{"formula": "CoHgC4N4Se4", "sg": "#82", "xc": "PBEsol", "remark": "doubtful: it relaxed to a cell whose proportions differ from the given one's by over 8%", "magnetic moment [μ_B/atom]": 0.2}
{"formula": "W7Si", "sg": "#139", "case": "lattice parameters set to Ta7Si values", "xc": "SOGGA11", "calculated Eg [eV]": 0.0}
{"formula": "MnRb2CsO4", "sg": "#121", "case": "pressure: 1 GPa", "xc": "HSE06", "a [Å]": 6.681, "cell length c [Å]": 7.602, "ρ_calc [g/cm3]": 4.138, "average nearest-neighbor distance [Å]": 2.129, "minimum first-shell coordination distance d_min of Cs [Å]": 3.164, "longest Cs bond length in the first coordination shell [Å]": 3.843}
{"formula": "La2SbTe", "sg": "#67", "xc": "HSE06", "formation energy per atom [eV per atom]": -1.7}
{"formula": "Ti2WCr2Mo", "sg": "C2/m", "case": "on the lattice of Zr2WCr2Mo", "xc": "r2SCAN", "DOS near EF (about ±0.2 eV) [states/eV per atom]": 0.551}
{"formula": "TiCl2", "sg": "#42", "xc": "PET-OMAD-S+D3(BJ) (machine-learned potential)", "average volume per atom [Å³/atom]": 18}
{"formula": "PtCdLa2O6", "sg": "#148", "case": "uniaxial [1-100] strain of -2.4%", "xc": "PBEsol", "strain energy [meV atom⁻¹]": 1.658, "stress along the uniaxial loading direction (positive for tension) [GPa]": -0.401}
{"formula": "Fe2Ir4Au3", "sg": "C2/m", "xc": "LDA", "remark": "doubtful: it includes the strain energy of another functional's geometry", "formation energy per atom [eV per atom]": 0.3}
{"formula": "PtSnHfTe6", "sg": "#156", "case": "pressure: 4.5 GPa", "xc": "r2SCAN+D3(BJ)", "a [Å]": 3.975, "cell length c [Å]": 17.52, "ρ_calc [g/cm3]": 8.713, "average nearest-neighbor distance [Å]": 2.804, "minimum first-shell coordination distance d_min of Pt [Å]": 2.660, "longest Pt bond length in the first coordination shell [Å]": 2.668}
{"formula": "C18H12N2Te2", "sg": "#5", "xc": "GLLB-SC", "mh* (harmonic average over directions) [m_e]": 2.721}
{"formula": "AuPdSb2", "sg": "#164", "case": "pressure: 2 GPa", "xc": "HSE06", "average volume per atom [Å³/atom]": 22}
{"formula": "NbHfS2Te2", "sg": "#156", "xc": "HSE06", "calculated Eg [eV]": 0.0}
{"formula": "Ba2BiTaO6", "sg": "C2/m", "case": "+1.5% uniaxial strain along [001]", "xc": "r2SCAN", "average volume per atom [Å³/atom]": 16}
{"formula": "GeSi5", "sg": "#164", "case": "uniaxial [0001] strain of +2%", "xc": "Tersoff (force field)", "remark": "without LO-TO splitting", "highest Γ-point phonon frequency [cm-1]": 522}
{"formula": "Mn2CaCs2Te4", "sg": "#12", "case": "+2.4% (010) biaxial strain", "xc": "PBEsol", "remark": "doubtful", "electron effective mass [m_e]": 3.90}
{"formula": "SnRuLaSi", "sg": "#11", "xc": "PBEsol", "average volume per atom [Å³/atom]": 21}